O1 Sr1 (space group P6_3/mmc), +2% biaxial strain in the (11-20) plane, other dimensions held / DFT-LDA / hole mass (harmonic mean over directions) 0.759 m_e / energy relative to the unstrained cell 9.261 meV/atom / mean in-plane stress, positive in tension 4.593 GPa
Cu2 I4 Mg1 (space group I-42m) / r2SCAN meta-GGA / hole mass (harmonic mean over directions) 0.866 m_e / shear modulus (Hill average) 10.59 GPa / Young's modulus (Hill average) 27.37 GPa / elastic constant C11 31.48 GPa / elastic constant C12 19.05 GPa
Mg1 Mn1 Se2 (space group P-4m2) / HSE06 hybrid DFT / hole mass (harmonic mean over directions) 0.414 m_e / largest spin moment on one atom 4.492 μB
Ag1 Li1 Pb2 S3 (space group Cm) / rVV10 / hole mass (harmonic mean over directions) 0.583 m_e
Bi1 Ga1 H1 K1 (space group P3m1) / r2SCAN meta-GGA (remark: doubtful: the gap is so narrow that the bands may be inverted) / hole mass (harmonic mean over directions) 0.038 m_e
C6H12N2S4 (space group P-1) / rVV10 (remark: doubtful) / hole mass (harmonic mean over directions) 1.885 m_e
Mg2 O4 Ti1 (space group Imma) / DFT (PBEsol) (remark: doubtful) / hole mass (harmonic mean over directions) 2.164 m_e
HP1-SiS2, -2.4% uniaxial strain along [001] / GLLB-SC / hole mass (harmonic mean over directions) 1.580 m_e
C12H10Cl2HgN2O4 (space group P-1), at 2 GPa / HSE12 (remark: doubtful) / hole mass (harmonic mean over directions) 1.658 m_e
Hg6 Pb2 S1 Se4 Te3 (space group Fmm2), on the lattice of Pb2Cd6Se4Te3S / r2SCAN meta-GGA (remark: doubtful) / hole mass (harmonic mean over directions) 0.374 m_e
Ga1 Mg2 O6 V1 (space group R3) / r2SCAN meta-GGA / hole mass (harmonic mean over directions) 1.253 m_e
NaCNS (space group Pbcm) / DFT-LDA / hole mass (harmonic mean over directions) 2.117 m_e
C4H4N8 (space group P21/c) / rVV10 (remark: doubtful) / hole mass (harmonic mean over directions) 3.442 m_e
B4 C1 Cl6 O1 (space group R3m), +3% shear strain between [0001] and [11-20] / rev-vdW-DF2 (remark: doubtful: the result may have an error that comes from the set-up or the analysis) / hole mass (harmonic mean over directions) 5.251 m_e
Ge1 O6 Ta1 Y1 (space group P-31c) / DFT (PBEsol) (remark: doubtful) / hole mass (harmonic mean over directions) 1.497 m_e
Cd2 Pb3 S3 Se2 (space group Imm2) / LDA (VWN) / hole mass (harmonic mean over directions) 1.657 m_e